DFT results

We ran r2SCAN+rVV10 on Ge3W2MoO12 (C2/m) and found that its G is 135 GPa and its Young's modulus is 348 GPa.

When Mg1 O4 Si1 V1 (P4122, No. 91) is calculated with r2SCAN+U, the G is 116 GPa and the Young's modulus is 292 GPa.

When Ca2 H2 O2 Pt1 S2 (C2/m, No. 12) is calculated with r²SCAN, the G is 16 GPa and the Young's modulus is 43 GPa.

When TaWTcC2N (Amm2) is calculated with r²SCAN, the G is 263 GPa and the Young's modulus is 641 GPa.

Experiment gives F2 Mg1 (P42/mnm) a shear modulus of 53.9 GPa and a Young's modulus of 139 GPa. When F2 Mg1 (P2/m, No. 10) is calculated with r2SCAN+rVV10, the G is 33 GPa and the Young's modulus is 81 GPa.

We ran r²SCAN on PdZrO4 (P2/c) and found that its G is 70 GPa and its Young's modulus is 187 GPa.

When Al3 Cu1 Na2 Si3 (Imm2, No. 44) is calculated with r²SCAN, the G is 30 GPa and the Young's modulus is 75 GPa.

We ran r²SCAN on B7 C1 Mn2 Y2 (Pmc21, No. 26) and found that its G is 180 GPa and its Young's modulus is 415 GPa.